DFT results

| Compound | System | Method | Remark | Result |
|---|---|---|---|---|
| dehydrated amorphous SiO₂ surface exposing strained silicon atoms and bearing 1.4 free OH groups per square nanometer | surface Si atom (bonded to 3 O, and to C of the adsorbate; 1.3 Å below the adsorbate-free surface's top heavy atom) beside reacted CO (inserted into a surface Si-O bond), coverage 0.69 per nm² | r²SCAN ΔSCF on r²SCAN+rVV10 geometries | its lab check passed, but had no case like this; one small patch, and a learned potential made the glass; the surface is metastable, as it has a lower form; other products may be lower | core-level Si 2p3/2 binding energy (from the vacuum level of the adsorbate-free surface, calibrated to one measured line) 108.82 eV; core-level Si 2p3/2 binding-energy shift (relative to the substrate's own line) 0.01 eV; initial-state part of the Si 2p3/2 shift (relative to the substrate's own line) 0.20 eV; final-state (screening) part of the Si 2p3/2 shift (relative to the substrate's own line) -0.19 eV |
| Si(100)-(2×1), with one Cl on each dimer atom | surface Si atom (bonded to 2 Si, and to N of the adsorbate; 3.4 Å below the adsorbate-free surface's top heavy atom) beside reacted NF3 (split into N (on Si) and 3 × F (on Si)), coverage 0.85 per nm² | PBEsol ΔSCF on r²SCAN+rVV10 geometries | other products may be lower | core-level Si 2p3/2 binding energy (from the vacuum level of the adsorbate-free surface, calibrated to one measured line) 105.45 eV; core-level Si 2p3/2 binding-energy shift (relative to the substrate's own line) 0.44 eV |